Simulation summary

When LaMg6Sn6 (#71) is calculated with r²SCAN, the average atomic basin volume of lanthanum from Bader analysis is 24.8 Å3, the average atomic basin volume of magnesium from Bader analysis is 7.4 Å3 and the average atomic basin volume of tin from Bader analysis is 42.6 Å3.
We ran r²SCAN+rVV10 on Ag2I2Cl5 (C2/m) and found that its average atomic basin volume of silver from Bader analysis is 19.1 Å3, its average atomic basin volume of iodine from Bader analysis is 38.1 Å3 and its average atomic basin volume of chlorine from Bader analysis is 30.6 Å3.
When La2AuGe3 (#12) is calculated with r²SCAN, the average atomic basin volume of lanthanum from Bader analysis is 23.0 Å3, the average atomic basin volume of gold from Bader analysis is 27.5 Å3 and the average atomic basin volume of germanium from Bader analysis is 23.3 Å3.
We ran r²SCAN on CaNi2Ga3 (#63) and found that its average atomic basin volume of calcium from Bader analysis is 14.4 Å3, its average atomic basin volume of nickel from Bader analysis is 14.9 Å3 and its average atomic basin volume of gallium from Bader analysis is 17.6 Å3.
We ran r²SCAN on MgAu2F12 (#15) and found that its average atomic basin volume of magnesium from Bader analysis is 4.7 Å3, its average atomic basin volume of gold from Bader analysis is 11.3 Å3 and its average atomic basin volume of fluorine from Bader analysis is 13.9 Å3.
When Fr2EuAgF6 (#225) is calculated with r²SCAN, the average atomic basin volume of francium from Bader analysis is 37.6 Å3, the average atomic basin volume of silver from Bader analysis is 18.9 Å3, the average atomic basin volume of europium from Bader analysis is 15.0 Å3 and the average atomic basin volume of fluorine from Bader analysis is 15.9 Å3.
We ran r²SCAN on YZn10Ga2 (#69) and found that its average atomic basin volume of yttrium from Bader analysis is 16.5 Å3, its average atomic basin volume of zinc from Bader analysis is 15.3 Å3 and its average atomic basin volume of gallium from Bader analysis is 16.6 Å3.
We ran r²SCAN on Mg3NiIn (#51) and found that its average atomic basin volume of magnesium from Bader analysis is 7.6 Å3, its average atomic basin volume of nickel from Bader analysis is 34.7 Å3 and its average atomic basin volume of indium from Bader analysis is 38.5 Å3.
When Ca2CuZn2As3 (#194) is calculated with r²SCAN, the average atomic basin volume of calcium from Bader analysis is 13.8 Å3, the average atomic basin volume of copper from Bader analysis is 16.9 Å3, the average atomic basin volume of zinc from Bader analysis is 15.2 Å3 and the average atomic basin volume of arsenic from Bader analysis is 29.6 Å3.
When Hf3Fe8Ge (#160) is calculated with r²SCAN, the average atomic basin volume of hafnium from Bader analysis is 14.0 Å3, the average atomic basin volume of iron from Bader analysis is 13.6 Å3 and the average atomic basin volume of germanium from Bader analysis is 18.0 Å3.
When YCoAl11 (#12) is calculated with r²SCAN, the average atomic basin volume of yttrium from Bader analysis is 16.4 Å3, the average atomic basin volume of cobalt from Bader analysis is 24.1 Å3 and the average atomic basin volume of aluminum from Bader analysis is 15.6 Å3.
When Ba3PdAg2 (Pnma) is calculated with r²SCAN, the average atomic basin volume of barium from Bader analysis is 33.7 Å3, the average atomic basin volume of palladium from Bader analysis is 30.3 Å3 and the average atomic basin volume of silver from Bader analysis is 40.3 Å3.